Simulation summary

At the harmonic transition-state theory on rev-vdW-DF2 level, the surface reaction CH2C(O)CHCO* + O* ⟶ CHC(O)CHCO* + OH* on the Co(0001) slab (remark: this method missed its lab check on barriers) shows a log10 of the forward rate coefficient in s⁻¹ per surface site at 200 °C, for unit coverages of the reactants of -0.7, a log10 of the forward rate coefficient in s⁻¹ per surface site at 300 °C, for unit coverages of the reactants of 1.7, a log10 of the forward rate coefficient in s⁻¹ per surface site at 400 °C, for unit coverages of the reactants of 3.4 and a base-10 logarithm of the per-site reverse rate constant in s⁻¹ at 300 °C and unit coverages of 6.5. According to harmonic transition-state theory on rev-vdW-DF2, the reaction AlF* + H* → Al* + HF* on Rh(111) (remark: this method missed its lab check on barriers; only an estimate, as no saddle converged) has a log10 of the forward rate coefficient in s⁻¹ per surface site at 200 °C, for unit coverages of the reactants of -11.1, a log10 of the forward rate coefficient in s⁻¹ per surface site at 300 °C, for unit coverages of the reactants of -6.7, a log10 of the forward rate coefficient in s⁻¹ per surface site at 400 °C, for unit coverages of the reactants of -3.6 and a base-10 logarithm of the per-site reverse rate constant in s⁻¹ at 300 °C and unit coverages of 12.6. At the harmonic transition-state theory on rev-vdW-DF2 level, the reaction Mo(EtCp)* + O* → Mo* + cyclo[C(CH2CH3)(O)CHCHCHCH]* on Mo(110) (remark: this method missed its lab check on barriers; a lower path, on which other bonds change too, may exist) shows a log10 of the forward rate coefficient in s⁻¹ per surface site at 200 °C, for unit coverages of the reactants of -15.6, a log10 of the forward rate coefficient in s⁻¹ per surface site at 300 °C, for unit coverages of the reactants of -10.5, a log10 of the forward rate coefficient in s⁻¹ per surface site at 400 °C, for unit coverages of the reactants of -6.9 and a base-10 logarithm of the per-site reverse rate constant in s⁻¹ at 300 °C and unit coverages of 3.9. At the harmonic transition-state theory on RPBE//rev-vdW-DF2 level, the reaction Ta(NH2)Br5* → Ta(NH)Br5* + H* on N-terminated ε-TaN(10-11) (remark: a lower path, on which other bonds change too, may exist; the barrier may be far too high, as the path may not begin at the reactant's lowest pose) shows a log10 of the rate constant of the forward reaction in s⁻¹ at 200 °C of 2.9, a log10 of the rate constant of the forward reaction in s⁻¹ at 300 °C of 4.4, a log10 of the rate constant of the forward reaction in s⁻¹ at 400 °C of 5.4 and a base-10 logarithm of the per-site reverse rate constant in s⁻¹ at 300 °C and unit coverages of -3.1. At the harmonic transition-state theory on RPBE//rev-vdW-DF2 level, the reaction AlHF* → AlH* + F* on Al-terminated Al3Ta(110) shows a log10 of the rate constant of the forward reaction in s⁻¹ at 200 °C of 7.1, a log10 of the rate constant of the forward reaction in s⁻¹ at 300 °C of 8.2, a log10 of the rate constant of the forward reaction in s⁻¹ at 400 °C of 8.9 and a base-10 logarithm of the per-site reverse rate constant in s⁻¹ at 300 °C and unit coverages of 12.9. At the harmonic transition-state theory on r2SCAN+rVV10//rev-vdW-DF2 level, CH3CH2CH2CH2(a) → CH3CH2CH2CH(a) + H(a) on the Ru(10-15) facet (remark: the same calculation in rev-vdW-DF2 missed its lab check on barriers) shows a log10 of the rate constant of the forward reaction in s⁻¹ at 200 °C of 8.7, a log10 of the rate constant of the forward reaction in s⁻¹ at 300 °C of 9.5, a log10 of the rate constant of the forward reaction in s⁻¹ at 400 °C of 10.0 and a base-10 logarithm of the per-site reverse rate constant in s⁻¹ at 300 °C and unit coverages of 6.6. At the harmonic transition-state theory on r2SCAN+rVV10//rev-vdW-DF2 level, CCN* → C2* + N* on the Si-terminated Mo3Si(110) surface (remark: the same calculation in rev-vdW-DF2 missed its lab check on barriers) shows a log10 of the rate constant of the forward reaction in s⁻¹ at 200 °C of 1.5, a log10 of the rate constant of the forward reaction in s⁻¹ at 300 °C of 3.4, a log10 of the rate constant of the forward reaction in s⁻¹ at 400 °C of 4.8 and a base-10 logarithm of the per-site reverse rate constant in s⁻¹ at 300 °C and unit coverages of 3.0. At the harmonic transition-state theory on r2SCAN+rVV10//rev-vdW-DF2 level, the elementary step SiBrI3* + * → SiI3* + Br* on C54-TiSi2(111) with Si termination (remark: the same calculation in rev-vdW-DF2 missed its lab check on barriers; only an estimate, as no saddle converged) shows a log10 of the rate constant of the forward reaction in s⁻¹ at 200 °C of 9.5, a log10 of the rate constant of the forward reaction in s⁻¹ at 300 °C of 10.1, a log10 of the rate constant of the forward reaction in s⁻¹ at 400 °C of 10.4, a base-10 logarithm of the per-site reverse rate constant in s⁻¹ at 300 °C and unit coverages of 0.4 and a log10 of the reactive sticking coefficient at 300 °C of -1.7. According to harmonic transition-state theory on rev-vdW-DF2, the reaction CH3NH2* → CH3NH* + H* on Si-terminated tetragonal MoSi2(112) (remark: this method missed its lab check on barriers) has a log10 of the rate constant of the forward reaction in s⁻¹ at 200 °C of 5.1, a log10 of the rate constant of the forward reaction in s⁻¹ at 300 °C of 6.4, a log10 of the rate constant of the forward reaction in s⁻¹ at 400 °C of 7.4, a base-10 logarithm of the per-site reverse rate constant in s⁻¹ at 300 °C and unit coverages of 0.5 and a log10 of the reactive sticking coefficient at 300 °C of -0.3. At the harmonic transition-state theory on r2SCAN+rVV10//rev-vdW-DF2 level, the reaction Ti(NH3)Cp2* → TiCp2* + NH3* on N/Ti-terminated TiN(100) (remark: the same calculation in rev-vdW-DF2 missed its lab check on barriers; the barrier may be far too high, as the path may not begin at the reactant's lowest pose) shows a log10 of the rate constant of the forward reaction in s⁻¹ at 200 °C of 5.9, a log10 of the rate constant of the forward reaction in s⁻¹ at 300 °C of 7.3, a log10 of the rate constant of the forward reaction in s⁻¹ at 400 °C of 8.3 and a base-10 logarithm of the per-site reverse rate constant in s⁻¹ at 300 °C and unit coverages of 6.4. At the harmonic transition-state theory on optB88-vdW//rev-vdW-DF2 level, dissociation of adsorbed SiCH3 into adsorbed CH3 and an adsorbed Si atom on Si-terminated CoSi2(111) (remark: the same calculation in rev-vdW-DF2 missed its lab check on barriers) shows a log10 of the rate constant of the forward reaction in s⁻¹ at 200 °C of -2.4, a log10 of the rate constant of the forward reaction in s⁻¹ at 300 °C of 0.2, a log10 of the rate constant of the forward reaction in s⁻¹ at 400 °C of 2.1 and a base-10 logarithm of the per-site reverse rate constant in s⁻¹ at 300 °C and unit coverages of 3.1. At the harmonic transition-state theory on optB88-vdW//rev-vdW-DF2 level, the reaction Al(CH3)Cl2* → AlCl2* + CH3* on Cu(111) (remark: the same calculation in rev-vdW-DF2 missed its lab check on barriers) shows a log10 of the rate constant of the forward reaction in s⁻¹ at 200 °C of 4.5, a log10 of the rate constant of the forward reaction in s⁻¹ at 300 °C of 5.9, a log10 of the rate constant of the forward reaction in s⁻¹ at 400 °C of 6.9, a base-10 logarithm of the per-site reverse rate constant in s⁻¹ at 300 °C and unit coverages of 10.8 and a log10 of the reactive sticking coefficient at 300 °C of -0.6. According to harmonic transition-state theory on RPBE//rev-vdW-DF2, the reaction AlClI* → AlI* + Cl* on Al-terminated γ-TiAl(110) has a log10 of the rate constant of the forward reaction in s⁻¹ at 200 °C of 9.1, a log10 of the rate constant of the forward reaction in s⁻¹ at 300 °C of 9.7, a log10 of the rate constant of the forward reaction in s⁻¹ at 400 °C of 10.2 and a base-10 logarithm of the per-site reverse rate constant in s⁻¹ at 300 °C and unit coverages of 11.5. According to harmonic transition-state theory on optB88-vdW//rev-vdW-DF2, SiH2OCH(CH2N(CH3)2)(CH3)* → dmap* + SiH2* on Ni-terminated δ-Ni2Si(100) (b < a < c) (dmap: 1-dimethylamino-2-propoxide) (remark: the same calculation in rev-vdW-DF2 missed its lab check on barriers; a much lower path may exist) has a log10 of the rate constant of the forward reaction in s⁻¹ at 200 °C of 0.3, a log10 of the rate constant of the forward reaction in s⁻¹ at 300 °C of 2.5, a log10 of the rate constant of the forward reaction in s⁻¹ at 400 °C of 4.0 and a base-10 logarithm of the per-site reverse rate constant in s⁻¹ at 300 °C and unit coverages of 6.9. At the harmonic transition-state theory on r2SCAN+rVV10//rev-vdW-DF2 level, the elementary step Mo(NH3)(CO)3* → Mo(NH2)(CO)3* + H* on β-Mo2N(001) (Mo/N termination) (remark: the same calculation in rev-vdW-DF2 missed its lab check on barriers) shows a log10 of the rate constant of the forward reaction in s⁻¹ at 200 °C of -0.6, a log10 of the rate constant of the forward reaction in s⁻¹ at 300 °C of 1.8, a log10 of the rate constant of the forward reaction in s⁻¹ at 400 °C of 3.5 and a base-10 logarithm of the per-site reverse rate constant in s⁻¹ at 300 °C and unit coverages of -1.5. At the harmonic transition-state theory on optB88-vdW//rev-vdW-DF2 level, the reaction Al(CH3)3* → Al(CH3)2* + CH3* on Al-terminated θ-CuAl2(001) precovered with 15.7 Al per nm² (in-plane cell area 1.46 nm²) (remark: the same calculation in rev-vdW-DF2 missed its lab check on clean surfaces' barriers; the surface itself rearranges; an adsorbed state may be short-lived) shows a log10 of the rate constant of the forward reaction in s⁻¹ at 200 °C of 12.6, a log10 of the rate constant of the forward reaction in s⁻¹ at 300 °C of 12.7 and a log10 of the rate constant of the forward reaction in s⁻¹ at 400 °C of 12.7.